Simulation summary

Compound, Space group, Functional, Smallest cell that fits GaN(0001) within 2% [Å²], Strain at the best simple match to GaN(0001) [%]
titanium nitride Ti8N5, P-4m2, DFT-r2SCAN, 158, 23.9
BaSeO4, Pnma, DFT-r2SCAN, 246, 13.8